DFT-r2SCAN gives AlN (wurtzite), Ca content 8.33% and Ti content 8.33% of cation sites (0 GPa, one Al40Ca4Ti4N48 quasirandom supercell, spatially uniform +P to −P switching through P6_3/mmc) (remark: not checked against measurements) an energy barrier to polarisation reversal, ΔEb of 193.7 meV per formula unit, a relative energy of the reversed state (initial state = 0, dopants not redistributed) of 15.1 meV per formula unit and a ½ΔP on switching, c-axis component of 126.7 μC/cm².
transition-state theory with Eckart tunneling on ωB97M-V//ωB97X-D3(BJ) predicts that the gas-phase reaction Ru(C2H5)Cp(CO)2 + Si(NH2)4 → Ru(NHSi(NH2)3)Cp(CO)2 + C2H6 (second reactant: a molecular model of an amino group; surface modeled: silicon nitride) (remark: not checked against measurements; another of the model's groups binds in the highest saddle, which may lie too low) has a log10 rate constant (cm3 molecule-1 s-1, 100 °C, high-P limit) of -39.0, a log10 rate constant (cm3 molecule-1 s-1, 200 °C, high-P limit) of -34.4, a log10 rate constant (cm3 molecule-1 s-1, 300 °C, high-P limit) of -31.2 and a log10 rate constant (cm3 molecule-1 s-1, 400 °C, high-P limit) of -29.0.
r²SCAN-D4//ωB97X-D3(BJ) predicts that the product complex for the gas-phase ligand-exchange reaction InF3 + SiH2Cl2 → InClF2 + SiH2ClF (multiplicity = 1) (remark: not checked against measurements) has a H(298 K) − ΣH(free reactants, 298 K) of -168.6 kJ mol⁻¹.
r²SCAN molecular dynamics predicts that one impact of a neutral 8 eV He atom on bare W(100) (incident along the normal, on a line that passes 1.08 Å from W at the top and 1.44 Å from W 1.5 Å below the top, slab at 0 K) (remark: not checked against measurements; one trajectory, not a mean) has an E_kin(reflected He) of 7.31 eV, a scattered He energy normalized to its incident energy of 91.4 %, an exit angle of the scattered He from the surface normal of 11 ° and a change in flight direction of the He projectile on reflection of 169 °.
HSE06 on r²SCAN geometries gives an In atom (bonded to 4 O; to 5 O without the defect; 2.58 Å from the defect) at an O vacancy holding one H (charge +1; as H on metal; the missing O was bonded to 3 In and 1 Ga; nearest metals Ga at 1.7 Å, In at 2.3 Å, In at 2.6 Å, In at 2.7 Å and In at 3.3 Å) in amorphous In-Ga-Zn oxide (In:Ga:Zn = 3:1:1) (remark: such values missed their lab check, which had only other elements; a learned potential made the glass) a ¹¹⁵In NMR quadrupolar coupling parameter C_Q of 267 MHz.
harmonic transition-state theory on RPBE//rev-vdW-DF2 gives dissociation of adsorbed SiH2I into SiH2* and I* on Si-terminated TaSi2(10-12) (remark: the surface itself rearranges) a common logarithm of the rate constant of the back reaction in s⁻¹ per site, at 300 °C and unit coverages of 7.7.
optB86b-vdW on r²SCAN geometries predicts that Mo on the Ru site (MoRu) in cubic ruthenium aluminide (space group Pm-3m, cubic) (Δμi ≤ 0 and vacancy E_f ≥ 0 as the only bounds on the rich limits, no limits from other compounds) (remark: not checked against measurements) has a defect formation energy of dissolved Mo, Ru-rich chemical potentials, bulk Mo reference of 1.19 eV and a defect formation energy of dissolved Mo, Al-rich chemical potentials, bulk Mo reference of -0.07 eV.
optB88-vdW//rev-vdW-DF2 predicts that breakdown of CH3NH already adsorbed on N/Ti-terminated TiN(100) into CH3* and NH* (remark: not checked against measurements) has a ΔE of reaction with adsorbates at infinite separation of 0.58 eV.
rev-vdW-DF2//r²SCAN+rVV10 predicts that the reaction Ru(tmm)(CO)3 → Ru(tmm)(CO)2* + CO* (Ru(tmm)(CO)3 = tricarbonyl(trimethylenemethane)ruthenium) at a full inhibitor layer of 1-hexyne (bound by BuCCH → C6H9* + ½ H2; 6.1 per nm²), less one molecule per cell, on bare Cu(111) (1.48 nm² cell) (remark: not checked against measurements; the inhibitors move aside, over an unknown barrier; the top may be a constrained point on the way into the layer) has a transition-state energy referenced to the reactants at infinite separation of 1.70 eV and a transition-state energy difference between the inhibited and uninhibited surfaces (inhibited − uninhibited, each at its best site) of 1.77 eV.
LAK on r²SCAN geometries predicts that an O atom (bonded to 2 In and 1 Ga at 1.88 to 2.19 Å) in melt-quenched amorphous InGaZnO4 (quench rate 3 K/ps) (pristine, quenched model 7) (remark: such values missed their lab check; a learned potential made the glass; the sign means little, as η is near 1) has a C_Q (e²qQ/h) of ¹⁷O of -4.97 MHz.
DFT-r2SCAN gives an O atom (bonded to 4 In; 3.24 Å from the defect) at an O vacancy (charge 0; the missing O was bonded to 3 In; nearest metals In at 1.5 Å, In at 1.9 Å, In at 2.9 Å, In at 3.5 Å and In at 3.7 Å) in amorphous In-Ga-Zn-O (In:Ga:Zn = 4:1:1) (remark: such values missed their lab check; a learned potential made the glass; the structure isn't a minimum in HSE06) a C_Q (e²qQ/h) of ¹⁷O of -2.91 MHz and an electric-field-gradient (EFG) asymmetry η of 0.72.
DFT-r2SCAN gives a Si dangling bond (backed by two N and one O) with Sb in place of the Si near the interface of SiO2 on Si3N4 (within non-crystalline Si3N4, 0.7 Å from interface no. 2) (remark: one site in one model; the same calculation in HSE06 missed its lab check) a (0/-1) charge transition level above the a-Si3N4 VBM of 2.33 eV.
B2GP-PLYP-D3(BJ)//ωB97X-D3(BJ) predicts that gaseous FeCl2(CO)2 (name: dicarbonyldichloroiron) (remark: not checked against measurements) has a VIE of 9.23 eV.
PBEsol on HSE06 geometries predicts that the C-H pair (C_{O}–H_{i}) in m-hafnium oxide (charge 0, spin 1/2, on the O site with 3 Hf at a mean 2.08 Å, about C1 symmetry, nucleus: O with 4 Hf at 2.16 to 2.28 Å, 2.88 Å from the atom with the most spin) (remark: this charge is never the stable one; the sign means little, as η is near 1) has a quadrupolar coupling constant χ of oxygen-17 of -0.74 MHz.
LAK on r²SCAN geometries predicts that an O atom (bonded to 3 In and 1 Zn; 3.27 Å from the defect) at interstitial H (charge -1; as a hydroxyl; nearest metals Zn at 2.3 Å, Ga at 2.4 Å, In at 2.6 Å, In at 2.6 Å and In at 2.9 Å) in amorphous In-Ga-Zn-O (In:Ga:Zn = 10:1:1) (remark: such values missed their lab check; a learned potential made the glass; it may ionize in a larger cell; metals trap two of the electrons, and in HSE06 such forms are almost never as stable as charge +1; includes a lasting rearrangement of the glass) has a C_Q (e²qQ/h) of ¹⁷O of 1.59 MHz.
ωB97X-D3(BJ) gives gaseous GeCl3(NEtMe)⁻ (doublet, anion of: trichloro(ethylmethylamino)germane) a Hirshfeld charge of the germanium atom of 0.29 e, a minimum Hirshfeld atomic charge q(Cl) of -0.35 e, a highest q_Hirshfeld among the Cl atoms of -0.29 e, a Hirshfeld charge of the ethylmethylamido group of -0.32 e, a spin population (Hirshfeld) of the germanium atom of 0.44 and a least positive Hirshfeld spin population of any chlorine atom of 0.08.
DFT-PBEsol predicts that cleavage through a sheet of interstitial H in the (0001) plane of Co (space group P63/mmc) (38.25 H per nm² or 2 per primitive cell of the plane, neutral cell, cut between atomic planes 1.98 Å apart) has a change in relaxed ideal work of fracture per H atom (energy at the new surface minus that in the bulk, negative if embrittling) of -0.59 eV and a relative change in relaxed work of separation with respect to the pure crystal of -71.7 %.
HISS gives the Pt-Sn pair (PtSi–SnSi) in silicon (net spin moment: 0 μB for charge 0, 1 μB for charge -1) (remark: the spin is unsure; this method missed its lab check) a trap level Et − Ev (0/−1) of 1.15 eV and a trap depth Ec − Et (0/−1) of 0.27 eV.
PBE0-D3(BJ) predicts that the gas-phase reaction Ir(acac)(CO)2 → Ir(acac)(CO) + CO (acac: acetylacetonato) has an Ir-C internuclear distance to the outgoing ligand in the undissociated reactant of 1.832 Å, an overall Wiberg-Mayer bond order between the leaving ligand and the rest of the complex of 1.16, a k_rel (relaxed force constant) of the bond undergoing dissociation of 454 N/m, an atoms-in-molecules (AIM) charge on the leaving ligand in the reactant of -0.13 e and a De (frozen fragment geometries) of 334 kJ mol⁻¹.
r²SCAN-D4//ωB97X-D3(BJ) predicts that the gas-phase dissociative ionization e⁻ + SiCl(NHMe) → SiCl + NHMe⁺ (rearranged) + 2 e⁻ (remark: not checked against measurements) has a thermodynamic energy threshold E_thr at 0 K of 10.27 eV.
HSE06-D3(BJ)//r²SCAN+rVV10 gives the reaction 2 As (top layer) → As2(g) + a dimer vacancy (desorption of a group V dimer) at the two atoms of one dimer (bare As and bare As) on clean InAs(001)-c(4×4)β surface (dimer in the middle position of its block, in-plane cell area 1.48 nm²) (remark: not checked against measurements; for the first to leave a perfect terrace) a reaction energy including product desorption of 4.20 eV.
RPBE//rev-vdW-DF2 predicts that *O3 → *O2 + *O over Ru(10-15) (remark: not checked against measurements) has a ΔE of reaction with adsorbates at infinite separation of -3.20 eV.
r²SCAN+rVV10 predicts that AcOH/Rh(111) (clean surface) (molecularly adsorbed at 1.01 per nm²) has a surface deformation energy of 0.06 eV, a molecular deformation energy on adsorption of 0.13 eV, an E_int between the deformed adsorbate and surface of -1.20 eV and a nonlocal dispersion contribution to the adsorption energy of -0.30 eV.
rev-vdW-DF2//r²SCAN+rVV10 gives the reaction O-Zr(NMe2)3* → O-Zr(NMe2)(NMeCH2)* + HNMe2 (hydrogen transfer between ligands; following O-H* + Zr(NMe2)4 → O-Zr(NMe2)3* + HNMe2; the grafted Zr is bonded to one O and one OH of the surface) on hydroxylated α-cristobalite SiO2(101) with 4.9 single silanols per nm² (periodic surface cell, 1.63 nm²) (remark: not checked against measurements; a lower path may exist; other bonds change too) a reverse barrier from the adsorbed products of 0.98 eV.